Computed values

rhombohedral AuLaTe2 in R-3m, No. 166; PBE; calculated density: 7.925 g/cc; mean nearest-neighbour (NN) spacing: 3.119 Å; lattice parameter a: 4.654 Å; length of lattice vector c: 19.81 Å; average Au-site bond length (6 nearest neighbors): 3.082 Å
cubic VGe3 in Pm-3n, No. 223; PBE; calculated density: 6.741 g/cc; mean nearest-neighbour (NN) spacing: 2.624 Å; lattice parameter a: 5.097 Å; average V-site bond length (12 nearest neighbors): 2.850 Å
rhombohedral Au3PS3 in R3c, No. 161; r²SCAN; calculated density: 7.861 g/cc; mean nearest-neighbour (NN) spacing: 2.230 Å; lattice parameter a: 10.71 Å; length of lattice vector c: 9.158 Å; average Au-site bond length (3 nearest neighbors): 2.674 Å
Hf2ZrGeO8 in P-42m; PBE; calculated density: 8.247 g/cc; mean nearest-neighbour (NN) spacing: 1.971 Å; lattice parameter a: 5.071 Å; length of lattice vector c: 5.081 Å; average Ge-site bond length (4 nearest neighbors): 1.806 Å
monoclinic AuGaSe2 in C2/m, No. 12; PBE; calculated density: 8.469 g/cc; mean nearest-neighbour (NN) spacing: 2.670 Å; lattice parameter a: 6.736 Å; cell length b: 3.875 Å; length of lattice vector c: 6.855 Å; lattice parameter β (conventional cell): 111.5 °
monoclinic Sn4SSeTe2 in P2/m, No. 10; PBE; calculated density: 5.921 g/cc; mean nearest-neighbour (NN) spacing: 3.035 Å; lattice parameter a: 7.554 Å; cell length b: 4.374 Å; length of lattice vector c: 7.576 Å; lattice parameter β (conventional cell): 109.5 °
elemental silver (Ag); r²SCAN; calculated density: 10.34 g/cc; mean nearest-neighbour (NN) spacing: 2.904 Å; lattice parameter a: 4.107 Å; minimum Ag–neighbor distance d_min: 2.904 Å [experiment: density = 10.5 g/cm³ (bulk), a = 4.09 Å (fcc)]
tetragonal HfZr2SiS8 in P-4m2, No. 115; PBE; calculated density: 4.407 g/cc; mean nearest-neighbour (NN) spacing: 2.476 Å; lattice parameter a: 4.312 Å; length of lattice vector c: 13.08 Å; average Si-site bond length (4 nearest neighbors): 2.422 Å
InSe in F-43m; PBE+D3(BJ); calculated density: 4.677 g/cc; mean nearest-neighbour (NN) spacing: 2.817 Å; lattice parameter a: 6.504 Å; minimum In–neighbor distance d_min: 2.817 Å [experiment: InSe (rhombohedral, R3m): density = 5.59 g/cm³]
monoclinic Mg4CdCuO6 in P2/m, No. 10; LDA; calculated density: 5.240 g/cc; mean nearest-neighbour (NN) spacing: 2.042 Å; lattice parameter a: 5.261 Å; cell length b: 2.960 Å; length of lattice vector c: 7.540 Å; lattice parameter β (conventional cell): 94.78 °
cubic NiSb3 in Im-3, No. 204; PBEsol; calculated density: 7.450 g/cc; mean nearest-neighbour (NN) spacing: 2.547 Å; lattice parameter a: 9.110 Å; average Sb-site bond length (4 nearest neighbors): 2.744 Å
NaMo3O9 in P6/mmm; PBE; calculated density: 4.134 g/cc; mean nearest-neighbour (NN) spacing: 1.979 Å; lattice parameter a: 7.425 Å; length of lattice vector c: 3.827 Å; average Mo-site bond length (6 nearest neighbors): 1.920 Å
SrPbH4 in P4/nmm; r2SCAN+D3(BJ); calculated density: 5.675 g/cc; mean nearest-neighbour (NN) spacing: 2.209 Å; lattice parameter a: 4.217 Å; length of lattice vector c: 9.837 Å; mean radius of the first coordination shell around the hydrogen site: 2.586 Å
triclinic CsAlSiO4 in P1, No. 1; PBEsol; calculated density: 3.676 g/cc; mean nearest-neighbour (NN) spacing: 1.833 Å; lattice parameter a: 5.413 Å; cell length b: 9.036 Å; length of lattice vector c: 9.308 Å
hexagonal TaMoSe2Te2 in P-6m2, No. 187; PBE+D3(BJ); calculated density: 8.564 g/cc; mean nearest-neighbour (NN) spacing: 2.665 Å; lattice parameter a: 3.402 Å; length of lattice vector c: 13.35 Å; average Ta-site bond length (6 nearest neighbors): 2.777 Å
cubic AlLaO3, uniaxial [110] strain of +1%; r²SCAN; calculated density: 6.502 g/cc; mean nearest-neighbour (NN) spacing: 2.051 Å; shortest La–X distance (X in the first shell): 2.676 Å; distance from lanthanum to the furthest atom in its first coordination sphere: 2.705 Å; average transverse strain: -0.208 % [experiment: unstrained AlLaO3 (rhombohedral perovskite, R-3c): density = 6.51 g/cm³]